First-principles data

chernovite-(Y) (yttrium arsenate), temperature: 300
functional: hybrid DFT (HSE06)
lattice thermal conductivity in its best direction at 300 K by the Boltzmann equation in HSE06: 16.73 W/(m K)
mean lattice thermal conductivity with one isotope of each element at 300 K by the Boltzmann equation in HSE06: 12.43 W/(m K)
share of the heat-carrying phonons' scattering that is by four-phonon collisions at 300 K by the Boltzmann equation in HSE06: 5.7 %
free path beyond which half of the heat is carried at 300 K by the Boltzmann equation in HSE06: 31.8 nm
lattice thermal conductivity along a at 300 K by the Boltzmann equation in HSE06: 10.25 W/(m K)
lattice thermal conductivity along b at 300 K by the Boltzmann equation in HSE06: 10.25 W/(m K)

CdGeAsP (I2$_1$2$_1$2$_1$), temperature: 300
functional: hybrid DFT (HSE06)
lattice thermal conductivity in its best direction at 300 K by the Boltzmann equation in HSE06: 9.71 W/(m K)
mean lattice thermal conductivity with one isotope of each element at 300 K by the Boltzmann equation in HSE06: 9.49 W/(m K)
share of the heat-carrying phonons' scattering that is by four-phonon collisions at 300 K by the Boltzmann equation in HSE06: 10.7 %
free path beyond which half of the heat is carried at 300 K by the Boltzmann equation in HSE06: 289.9 nm
lattice thermal conductivity along a at 300 K by the Boltzmann equation in HSE06: 9.43 W/(m K)
lattice thermal conductivity along b at 300 K by the Boltzmann equation in HSE06: 9.71 W/(m K)

CuRhO$_2$ (P6$_3$/mmc), temperature: 300
functional: hybrid DFT (HSE06)
lattice thermal conductivity in its best direction at 300 K by the Boltzmann equation in HSE06: 120.65 W/(m K)
mean lattice thermal conductivity with one isotope of each element at 300 K by the Boltzmann equation in HSE06: 123.73 W/(m K)
share of the heat-carrying phonons' scattering that is by four-phonon collisions at 300 K by the Boltzmann equation in HSE06: 8.6 %
free path beyond which half of the heat is carried at 300 K by the Boltzmann equation in HSE06: 164.5 nm
lattice thermal conductivity along a at 300 K by the Boltzmann equation in HSE06: 120.65 W/(m K)
lattice thermal conductivity along b at 300 K by the Boltzmann equation in HSE06: 120.65 W/(m K)

CuIrO2 (R-3m), temperature: 300
functional: hybrid DFT (HSE06)
lattice thermal conductivity in its best direction at 300 K by the Boltzmann equation in HSE06: 118.50 W/(m K)
mean lattice thermal conductivity with one isotope of each element at 300 K by the Boltzmann equation in HSE06: 109.80 W/(m K)
share of the heat-carrying phonons' scattering that is by four-phonon collisions at 300 K by the Boltzmann equation in HSE06: 11.8 %
free path beyond which half of the heat is carried at 300 K by the Boltzmann equation in HSE06: 193.4 nm
lattice thermal conductivity along a at 300 K by the Boltzmann equation in HSE06: 118.50 W/(m K)
lattice thermal conductivity along b at 300 K by the Boltzmann equation in HSE06: 118.50 W/(m K)

Mg3BeS4 (Pmn21)
functional: hybrid DFT (HSE06)
lattice thermal conductivity in its best direction at 300 K by the Boltzmann equation in HSE06: 19.78 W/(m K)

paracostibite (cobalt antimony sulfide)
functional: hybrid DFT (HSE06)
lattice thermal conductivity in its best direction at 300 K by the Boltzmann equation in HSE06: 23.41 W/(m K)

Al$_4$Zr$_3$O$_{12}$ (P4/nbm), temperature: 300
functional: hybrid DFT (HSE06)
lattice thermal conductivity in its best direction at 300 K by the Boltzmann equation in HSE06: 7.17 W/(m K)
mean lattice thermal conductivity with one isotope of each element at 300 K by the Boltzmann equation in HSE06: 7.21 W/(m K)
share of the heat-carrying phonons' scattering that is by four-phonon collisions at 300 K by the Boltzmann equation in HSE06: 4.0 %
free path beyond which half of the heat is carried at 300 K by the Boltzmann equation in HSE06: 69.3 nm
lattice thermal conductivity along a at 300 K by the Boltzmann equation in HSE06: 7.17 W/(m K)
lattice thermal conductivity along b at 300 K by the Boltzmann equation in HSE06: 7.17 W/(m K)

BaSr$_2$GaO$_4$F (I4/mcm)
functional: hybrid DFT (HSE06)
lattice thermal conductivity in its best direction at 300 K by the Boltzmann equation in HSE06: 2.49 W/(m K)